First-principles data

Crystal & Symmetry & Method & Bulk modulus B$_{0}$ [GPa] \\
\hline
Y2Th6C & I4/mmm & r2SCAN+rVV10 & 46 \\
hexagonal CeAuSn & P6$_{3}$mc & DFT-r2SCAN & 77 \\
orthorhombic Ti$_{5}$W$_{3}$B$_{4}$N$_{4}$ & Pmm2 & DFT-r2SCAN & 305 \\
orthorhombic Ca$_{2}$Ir$_{2}$Hg & Immm & DFT-r2SCAN & 92 \\